First-principles data

PBEsol gives a substitutional C impurity at the N site (C_N) (next to 1 Si) in zinc silicon nitride (P3m1, #156) (1 in 18) (remark: doubtful: the moment doesn't fit the electron count, so bands are partly filled on this k-mesh) a total spin magnetic moment of the cell of 0.778 μB and a max. atomic spin moment ms of 0.166 μB.
PBE+D3(BJ) gives a neutral Sb-site vacancy (V_Sb) (site 2 of 4) in Sb₄SSe₃I₄ (Pm, #6) (24-atom cell) (remark: doubtful) a total spin magnetic moment of the cell of 0.476 μB and a max. atomic spin moment ms of 0.060 μB.
PBE predicts that the neutral Cd self-interstitial (Cdᵢ) in ordered CdS₀.₂₅Se₀.₂₅Te₀.₅ (R3m, #160) (32-atom cell) (remark: doubtful) has a total spin magnetic moment of the cell of 0.210 μB and a max. atomic spin moment ms of 0.089 μB.
PBEsol gives a neutral N-site vacancy (V_N) in Ca₂ZnN₂ (I4/mmm, #139) (25-atom cell) (remark: doubtful: the moment doesn't fit the electron count, so bands are partly filled on this k-mesh) a total spin magnetic moment of the cell of 0.750 μB and a max. atomic spin moment ms of 0.022 μB.
r2SCAN+D3(BJ)-ATM gives a neutral Ce-site vacancy (V_Ce) in cerium(IV) oxide (I4₁/amd, #141) (30-atom cell) (remark: doubtful: the moment doesn't fit the electron count, so bands are partly filled on this k-mesh) a total spin magnetic moment of the cell of 3.867 μB and a max. atomic spin moment ms of 0.308 μB.
r2SCAN predicts that a substitutional Sn impurity at the P site (Sn_P) in Na₄HgP₂ (R-3m, #166) (1 in 8) has a total spin magnetic moment of the cell of 0.999 μB and a max. atomic spin moment ms of 0.264 μB.
PBEsol predicts that Mo substituting for Nb in KLi4NbO5 (P-1) (1 in 4) has a total spin magnetic moment of the cell of 1 μB.
AM05 predicts that a neutral In-site vacancy (V_In) (site 1 of 3) in ordered In₁.₅Ga₀.₅O₃ (R3, #146) (40-atom cell) has a total spin magnetic moment of the cell of 2.999 μB and a max. atomic spin moment ms of 0.381 μB.